Simulation summary

1. amorphous SiO2 surface with an OH density of 4.1 nm⁻², AlCl3 adsorbed on a full inhibitor layer of (dimethylamino)trimethylsilane (bound by SiMe3(NMe2) + H* → SiC3H9* + C2H7N; 2.8 per nm²), 1.45 nm² supercell: r2SCAN+rVV10 (remark: one patch of a glass that a learned potential made; the slab has a lower form) shortest Al–C distance between the molecule and an inhibitor (Al in the molecule, C in the inhibitor) 2.24 Å, precursor Al height relative to the top of the undisturbed layer (highest heavy atom) 0.0 Å, net Bader charge on the adsorbed molecule -0.02 e
2. F* + HI* → I* + HF* on Mo(110): harmonic transition-state theory on RPBE//rev-vdW-DF2 log10 of the forward rate constant in s⁻¹ at 200 °C, per site at unit coverages 12.0, log10 of the forward rate constant in s⁻¹ at 300 °C, per site at unit coverages 12.2, log10 of the forward rate constant in s⁻¹ at 400 °C, per site at unit coverages 12.2, log10(k_rev/s⁻¹) at 300 °C, per site at unit coverages 3.9